DFT results

DD-PBE0 on HSE06 geometries run on monoclinic HfO₂, Cu-Sc pair (Cuᵢ–Sc_Hf), charge +1, spin 1/2, about C1 symmetry, nucleus: Sc with 7 O at 2.05 to 2.33 Å and 1 Cu at 2.51 Å, part of the defect, 2.51 Å from the atom with the most spin (remark: transition-metal guests' couplings missed their lab check) finished: ⁴⁵Sc isotropic hfc constant = -4.94 MHz, anisotropic hyperfine constant b of ⁴⁵Sc (A∥ = a + 2b) = 0.32 MHz
r2SCAN on HSE06 geometries run on wurtzite AlN, Si-Sc pair (Si_Al–Sc_Al), charge 0, spin 1/2, about C1 symmetry, nucleus: Sc with 4 N at 2.05 to 2.13 Å, part of the defect and with the most spin (remark: transition-metal guests' couplings missed their lab check; the orbital term is left out, and may be large) finished: ⁴⁵Sc isotropic hfc constant = 97.7 MHz, anisotropic hyperfine constant b of ⁴⁵Sc (A∥ = a + 2b) = 34.7 MHz
DD-PBE0 on HSE06 geometries run on wurtzite GaN (P63mc), Sc on Ga's site next to a vacancy of N, charge -1, spin 1, about Cs symmetry, nucleus: Sc with 3 N at 2.11 to 2.13 Å, part of the defect and with the most spin (remark: transition-metal guests' couplings missed their lab check; the ground state is unsure; the orbital term is left out, and may be large) finished: ⁴⁵Sc isotropic hfc constant = 2.43 MHz, anisotropic hyperfine constant b of ⁴⁵Sc (A∥ = a + 2b) = -5.35 MHz
r2SCAN on HSE06 geometries run on 4H-CSi, Sc-Be pair (Sc_Si–Be_Si), 4H polytype, charge -2, spin 1/2, on the hexagonal site of Si and the quasi-cubic site of Si, about Cs symmetry, nucleus: Sc with 5 C at 2.10 to 2.79 Å, part of the defect, 2.11 Å from the atom with the most spin (remark: transition-metal guests' couplings missed their lab check) finished: ⁴⁵Sc isotropic hfc constant = 107 MHz, anisotropic hyperfine constant b of ⁴⁵Sc (A∥ = a + 2b) = 31.9 MHz
r2SCAN on HSE06 geometries run on HfO₄Zr (Pc, monoclinic), Sc-F pair (Sc_Hf–F_O), polar orthorhombic phase, Hf and Zr in alternate (001) planes, charge -1, spin 1/2, on the O site with 2 Hf and 1 Zr at a mean 2.11 Å, about C1 symmetry, nucleus: Sc with 6 O at 2.11 to 2.34 Å and 1 F at 2.13 Å, part of the defect, 3.97 Å from the atom with the most spin (remark: transition-metal guests' couplings missed their lab check) finished: ⁴⁵Sc isotropic hfc constant = 0.59 MHz, anisotropic hyperfine constant b of ⁴⁵Sc (A∥ = a + 2b) = 0.28 MHz
PBEsol on HSE06 geometries run on rock-salt MgO, vacancy-Sc pair (V_Mg–Sc_Mg), charge +1, spin 1, about C2v symmetry, nucleus: Sc with 6 O at 2.04 to 2.18 Å, part of the defect, 4.6 Å from the atom with the most spin (remark: transition-metal guests' couplings missed their lab check; HSE06, which gave the structure, may spread the hole too far) finished: ⁴⁵Sc isotropic hfc constant = -0.16 MHz, anisotropic hyperfine constant b of ⁴⁵Sc (A∥ = a + 2b) = 0.18 MHz
r2SCAN on HSE06 geometries run on alpha-Al₂O₃, Sc substitutional on Al, charge +1, spin 1/2, about C1 symmetry, nucleus: Sc with 6 O at 1.98 to 2.12 Å, part of the defect, 4.29 Å from the atom with the most spin (remark: transition-metal guests' couplings missed their lab check) finished: ⁴⁵Sc isotropic hfc constant = 5.01 MHz, anisotropic hyperfine constant b of ⁴⁵Sc (A∥ = a + 2b) = 2.48 MHz